[r2SCAN with HSE06 band edges] RuP3 [P-1], V_P defect, 2i site at (0.16, 0.78, 0.34) (remark: further charges may be stable): FWHM at 300 K of the luminescence from hole capture by a centre of charge 0 = 0.20 eV
[r²SCAN] ZrMnIr [Imma], (001) surface plane, outermost layer 2 Mn, subsurface Zr: WF = 3.8 eV